First-principles data

compound  symmetry  method  bulk modulus K [GPa]
Au2P2Se6  C2/m  r2SCAN+rVV10  25